r2SCAN+rVV10 gives a Cl atom (bonded to Si, and to Hf of the surface) of intact adsorbed SiMe3Cl on monoclinic HfO2 with a fluorinated (001) face carrying bridging fluorine at an areal density of 7.6 nm⁻² (0.95 nm⁻² coverage) (remark: one of several forms of this termination; the surface is metastable, as it has a lower form; at best metastable, as a reacted form is lower) a Cl-Si bond distance of 2.14 Å, a Cl–Hf(surf) bond length of 2.81 Å and a height z (z = 0 at the top heavy atom of the adsorbate-free surface) of 1.5 Å.